DFT results

Calculations on the initial uptake of MoCl5 with no inhibitor on wurtzite CoO(0001) with 5.7 bridging OH per nm² (a model of cobalt's native oxide) versus amorphous SiO2 with 4.1 OH per nm² (10 Pa precursor partial pressure) with transition-state theory on rev-vdW-DF2//r2SCAN+rVV10 (no better than guessing on published processes) (remark: this method missed its lab check on sticking probabilities; first steps on ideal surfaces, not a film's selectivity; one patch of a glass that a learned potential made; the slab has a lower form; this approach missed its lab check on selectivity; this method nearly closes the oxide's gap; uptake on SiO2 may be too low; uptake on oxidised Co may be too high) yield a log10 of the uptake rate ratio, surface-oxidized Co versus SiO₂, 250 °C of 2.0, a log10 of the uptake rate ratio, surface-oxidized Co versus SiO₂, 400 °C of 2.5 and a log10 of the uptake rate ratio, surface-oxidized Co versus SiO₂, 550 °C of 2.8.